hybrid DFT (HSE06) predicts that a Ga vacancy near the interface of an Al$_2$SiO$_5$ layer on a GaN(0001) substrate (3.5 Å into the GaN from interface 1, the Ga face, (0001), of GaN against Al2SiO5, at a site bonded to 4 N) (remark: one site in one model; a metastable level; this method missed its lab check) has a thermodynamic charge transition level ε(0/-1) referenced to the GaN valence band maximum of 1.53 eV, an E$_{CBM}$(GaN) − ε(0/-1) of 1.68 eV, a (0/-1) charge transition level above the a-Al$_2$SiO$_5$ VBM of 2.32 eV, an E$_C$ − E$_t$ (0/-1, a-Al$_2$SiO$_5$) of 3.40 eV, a thermodynamic charge transition level ε(-1/-2) referenced to the GaN valence band maximum of 1.87 eV and an E$_{CBM}$(GaN) − ε(-1/-2) of 1.34 eV. hybrid DFT (HSE06) predicts that oxygen vacancy (V_O) in the vicinity of the SiO$_2$/GaN(1$\bar{1}$00) interface (4.5 Å into the amorphous SiO2 from interface 1, at a site bonded to 2 Si) (remark: one site in one model; a metastable level; not converged with the cell's size; this method missed its lab check) has a thermodynamic charge transition level ε(+2/+1) referenced to the GaN valence band maximum of 1.47 eV, an E$_{CBM}$(GaN) − ε(+2/+1) of 1.74 eV, a (+2/+1) charge transition level above the a-SiO$_2$ VBM of 2.51 eV and an E$_C$ − E$_t$ (+2/+1, a-SiO$_2$) of 4.96 eV. HISS gives Si on Ga's site with added H near the interface of Al2O3 on GaN(0001) (6.1 Å into the GaN from interface 1, the Ga face, (0001), of GaN against Al2O3) (remark: one site in one model; a metastable level in HSE06; the passivant doesn't stay bonded at the defect; the same calculation in HSE06 missed its lab check) a thermodynamic charge transition level ε(+2/+1) referenced to the GaN valence band maximum of 3.87 eV and a thermodynamic charge transition level ε(+1/0) referenced to the GaN valence band maximum of 1.85 eV. TASK gives a Ga dangling bond (backed by three N) with added F near the interface of Si3N4 on the polar faces of GaN (0.6 Å into the GaN from interface 1, the Ga face, (0001), of GaN against Si3N4) (remark: one site in one model; a metastable level in HSE06; the glass itself may hold the carrier; a lower structure may be missing; the passivant also bonds to other atoms; involves a charge at which the stack's own anions bond to each other; the carrier is trapped on other atoms nearby; the same calculation in HSE06 missed its lab check) a thermodynamic charge transition level ε(+2/+1) referenced to the GaN valence band maximum of 0.01 eV and a thermodynamic charge transition level ε(+2/0) referenced to the GaN valence band maximum of 0.10 eV.